Task: estimate the DFT-r2SCAN result for Ti2N2S (No. 36) (-2% uniaxial strain along [001]).
Answer: unit cell dimension a 11.44 angstrom, lattice constant b 5.975 angstrom, c 5.225 angstrom, D_calc 2.898 g/cm3, average nearest-neighbor distance 1.973 angstrom and minimum first-shell distance around Ti 1.894 angstrom